DFT results

## ordered KSbSe0.5Te1.5 in P1, neutral Te-on-Se antisite (Te_Se), 32-atom cell, μi = μi(pure element)
HSE06 hybrid DFT results
remark: doubtful: it includes the strain energy of another functional's geometry
E_f: 0.46 eV

## Ga5Al2Sb7 in P1, neutral Sb-on-Ga antisite (Sb_Ga) (site 2 of 3), 28-atom cell, μi = μi(pure element)
DFT (PBEsol) results
remark: doubtful
E_f: 1.67 eV

## ordered InSe0.75S0.25 in Pmm2, neutral S-on-Se antisite (S_Se) (site 3 of 3), 32-atom cell, μi = μi(pure element)
PET-OMAD-S+D3(BJ) (machine-learned potential) results
E_f: -0.32 eV

## ScInGaN3 in C2/m, neutral vacant N site (Va_N) (next to 3 Ga, 1 In and 2 Sc), 24-atom cell, μi = μi(pure element)
LAK results
remark: doubtful: it includes the strain energy of another functional's geometry
E_f: 3.07 eV

## CaIrSn3 in I4mm, neutral interstitial Sn (Sn_i), 25-atom cell, μi = μi(pure element)
PET-MAD-S 1.6 (machine-learned potential) results
E_f: 1.27 eV

## RuIn2 in P4/mmm, neutral Ru-on-In antisite (Ru_In), supercell size: 24 atoms, chemical potential limit: In-rich
MS-PBEl results
remark: doubtful: it includes the strain energy of another functional's geometry
E_f: 2.39 eV

## Mg3RhAl3Si2 in P31m, neutral vacant Si site (Va_Si), 54-atom cell, μi = μi(pure element)
DFT (PBEsol) results
remark: doubtful
E_f: 0.91 eV

## ordered In0.375Ga0.25Al0.375P in Pm, neutral interstitial P (P_i), 32-atom cell, μi = μi(pure element)
BEEF-vdW results
remark: doubtful: it includes the strain energy of another functional's geometry
E_f: 3.22 eV

## Na2MgAlF7 in Imma, neutral Na vacancy (4-fold site), 44-atom cell, from the pure elements
DFT (PBEsol) results
E_f: 6.42 eV

## Nb5MoC3N3 in P3m1, neutral vacant Nb site (Va_Nb) (site 1 of 5), 48-atom cell, μi = μi(pure element)
DFT (PBEsol) results
E_f: 3.50 eV

## ordered InAs0.25Sb0.75 in Pm, neutral vacant Sb site (Va_Sb) (site 3 of 3), 32-atom cell, μi = μi(pure element)
HSE06 hybrid DFT results
remark: doubtful: it includes the strain energy of another functional's geometry
E_f: 2.51 eV

## SrPbTi2O6 in C2/m, neutral vacant Ti site (Va_Ti) (site 2 of 2), 40-atom cell, μi = μi(pure element)
HSE06 hybrid DFT results
remark: doubtful: it includes the strain energy of another functional's geometry
E_f: 11.65 eV

## RhCo2Ni3Al6 in Amm2, neutral Co-on-Al antisite (next to 6 Al, 4 Co, 2 Ni and 2 Rh), 24-atom cell, from the pure elements
HSE06 hybrid DFT results
remark: doubtful: it includes the strain energy of another functional's geometry
E_f: -0.39 eV

## ordered PbS0.25Se0.75 in Imm2, neutral vacant Se site (Va_Se) (site 1 of 2), 32-atom cell, μi = μi(pure element)
r2SCAN meta-GGA results
remark: doubtful: it includes the strain energy of another functional's geometry
E_f: 2.39 eV

## Ba2OsHO6 in Cm, neutral vacant O site (Va_O) (site 4 of 5), 30-atom cell, μi = μi(pure element)
HSE06 hybrid DFT results
remark: not the ground state; doubtful: it includes the strain energy of another functional's geometry
E_f: 2.74 eV

## Cs3MnI5 in I4/mcm, neutral vacant Cs site (Va_Cs) (11-fold site), 36-atom cell, μi = μi(pure element)
DFT (PBEsol) results
E_f: 3.80 eV

## Li2CaAg2As2 in R-3m, neutral As-on-Ag antisite (As_Ag), 28-atom cell, μi = μi(pure element)
MS-B86bl results
remark: doubtful: it includes the strain energy of another functional's geometry
E_f: 0.88 eV

## ordered AlP0.5As0.5 in R3m, neutral P-on-As antisite (P_As) (site 2 of 4), 48-atom cell, μi = μi(pure element)
MACE-MPA-0 (machine-learned potential) results
E_f: -0.36 eV

## Pt3Pd3GeSi2 in P3, neutral Pt-on-Pd antisite (Pt_Pd), 27-atom cell, μi = μi(pure element)
DFT (PBEsol) results
E_f: 0.31 eV

## CaMgLaAg in P4mm, neutral La vacancy, 32-atom cell, from the pure elements
DFT (PBEsol) results
E_f: 1.36 eV

## Fe3Co in I4/mmm, neutral Co-on-Fe antisite (Co_Fe) (site 3 of 3), supercell size: 32 atoms, chemical potential limit: Fe-rich
DFT (PBEsol) results
E_f: -0.10 eV

## Ti2FeIr in P4/mmm, neutral vacant Fe site (Va_Fe), 32-atom cell, μi = μi(pure element)
optB88-vdW results
remark: doubtful: it includes the strain energy of another functional's geometry
E_f: 1.07 eV

## GaBAsSb in Pmm2, neutral vacant As site (Va_As), 32-atom cell, μi = μi(pure element)
GAM results
remark: doubtful: it includes the strain energy of another functional's geometry
E_f: -0.11 eV

## Nb10Si6C in P-31m, neutral interstitial Nb (Nb_i), 34-atom cell, μi = μi(pure element)
r2SCAN+SOC results
E_f: 5.21 eV